When a neutral H interstitial in La2TiIr3Si4 in P-4m2 (30-atom cell) is calculated with HSE, the density of states within about 0.4 eV of the Fermi level is 0.488 states/eV per atom. When Bi_Nb in cubic Nb3Sn (1 of 24 replaced) is calculated with r²SCAN, the density of states within about 0.4 eV of the Fermi level is 0.817 states/eV per atom. When Y2Al3Si2 in C2/m is calculated with HISS, the density of states within about 0.2 eV of the Fermi level is 0.229 states/eV per atom. We ran r²SCAN on a neutral Si-on-Al antisite (8-fold site) in Fe2AlSi in Pm-3m (32-atom cell) and found that its density of states within about 0.4 eV of the Fermi level is 0.746 states/eV per atom. We ran r2SCAN+rVV10 on Cd_Sc in MgScNiCu in F-43m (1 of 8 replaced) and found that its density of states within about 0.4 eV of the Fermi level is 0.570 states/eV per atom. We ran r2SCAN+D3(BJ) on a sheet of HgTeSe2 in C2/m (3 layers) and found that its electron affinity is 4.29 eV. We ran GGA-PBEsol on the (11-20) surface of GaAlPAs in P3m1 (3.9 Å film) and found that its ionization potential is 5.73 eV. When PtAu5Ag4 in P4/mmm is calculated with GGA-PBEsol (remark: without LO-TO splitting), the highest zone-center phonon frequency is 168 cm⁻¹.